First-principles data

## the reaction Pt(cod)* → Pt(cyclo[CH2CH2CHCHCH2CHCHCH])* + H* on Pt(111), cod: 1,5-cyclooctadiene
rev-vdW-DF2 results
remark: this method missed its lab check
intrinsic activation energy of the surface step, from the adsorbed reactant: 1.15 eV